a-HfO2 slab with 6.7 surface OH per nm², reaction [C2H3O2]* + Ru(tmm)(CO)3 → [C2H3O2]Ru(tmm)(CO)2* + CO (Ru(tmm)(CO)3 = tricarbonyl(trimethylenemethane)ruthenium) at a full inhibitor layer of acetic acid (bound by AcOH + OH* → C2H3O2* + H2O; 6.7 per nm²), less one molecule per cell,, 1.19 nm² supercell by HSE06-D3(BJ)//r2SCAN+rVV10 (remark: not checked against measurements; an unconfirmed saddle; one patch of a glass that a learned potential made) => energy of the transition state with respect to the separated reactants 1.20 eV, activation barrier from the adsorbed state 1.76 eV
Cu(CH3C(O)CHC(CH2)O)(acac) adsorbed on Cu(111), acac: acetylacetonate by optB88-vdW//rev-vdW-DF2 (remark: the same calculation in rev-vdW-DF2 missed its lab check) => formation energy taking Cu(s), CH4(g), H2O(g) and H2(g) as the reference states 10.15 eV
H interstitial defect in a low-density amorphous InGaZnO4 network (5.53 g cm⁻³), model 8 (168 atoms/cell) by HSE06 + transition-state theory with r2SCAN prefactors (remark: a learned potential made the glass; the activation energy is too high, to judge by measurements) => activation energy Ea for diffusion of the defect with charge +1 between 100 and 400 °C 1.41 eV, lg(D0 / cm² s⁻¹), charge state +1, Arrhenius fit over 100–400 °C -0.8
reaction WO2Cl2* + SiH3* → WO2Cl* + SiH3Cl* on the Si-terminated tetragonal WSi2(112) surface by RPBE//rev-vdW-DF2 (remark: this method puts whole depositions too far uphill) => energy of reaction with all species adsorbed separately 0.23 eV
ion-pair production in the gas phase (e + IrF2Cl → IrF2⁺ + Cl⁻ + e) by r2SCAN-D4//ωB97X-D3(BJ) (remark: not checked against measurements) => 0 K thermochemical limit for the reaction 9.58 eV
individual Cl2 molecule on an unsupported graphene monolayer containing a single-ring six-vacancy cluster with 6 N_C substitutions on its rim by RPBE-D3(0) on r2SCAN+rVV10 geometries (remark: r2SCAN+rVV10 missed its lab check on the few such cases measured; partly strain, at r2SCAN+rVV10's lattice constant) => transition-state energy ETS for crossing the membrane, relative to the free gas 1.06 eV, permeation barrier from the physisorbed state 1.38 eV, barrier height from the potential well within the aperture to the top of the permeation energy profile 0.54 eV
bare ruthenium(0001), MoO2Cl2 adsorbed on a full inhibitor layer of trimethoxy(propyl)silane (bound by Si(nPr)(OMe)3 → SiC6H15O3* + ½ H2; 1.9 per nm²), 1.57 nm² supercell by r2SCAN+rVV10 (remark: not checked against measurements; it binds more strongly between the inhibitors; the adsorbed precursor is ionized, so this holds only at about one per cell) => adsorption energy for molecular (undissociated) adsorption, negative if favourable -1.01 eV
the gas-phase silylation SiH2Cl2 + Si2Cl6 → SiHCl2SiCl3 + SiHCl3 by transition-state theory with Eckart tunneling on PBE0-D3(BJ)//ωB97X-D3(BJ) (remark: not checked against measurements) => log₁₀ of the rate coefficient in cm³ molecule⁻¹ s⁻¹ at 100 °C in the high-pressure limit -50.9, log₁₀ of the rate coefficient in cm³ molecule⁻¹ s⁻¹ at 200 °C in the high-pressure limit -43.4, log₁₀ of the rate coefficient in cm³ molecule⁻¹ s⁻¹ at 300 °C in the high-pressure limit -38.4, log₁₀ of the rate coefficient in cm³ molecule⁻¹ s⁻¹ at 400 °C in the high-pressure limit -34.9